Computed values

formula	symmetry	case	functional	result	lab value
hafnia	Pbca	-	r2SCAN	calculated band-gap energy 4.93 eV	HfO2 (monoclinic, P21/c): band gap = 6.0 eV (approximate)
NiAgIn	P3m1	-	SevenNet-l3i5 (machine-learned potential)	ΔE_f -0.01 eV/atom	-
half-Heusler titanium cobalt antimonide	-	(111)-plane biaxial strain: -3%	PBEsol	calculated smallest valence-to-conduction band gap at the same k-point 1.767 eV	-
CuZnSe2	R3m	-	LDA	DOS within ~0.2 eV of E_F 0.487 states/eV per atom; Fermi-surface average of v_F 4.495 10⁵ m/s	-